We ran r²SCAN on NaSc2Ti4Nb4N11 [P63mc] and found that its formation energy from the elements is -1.68 eV/atom.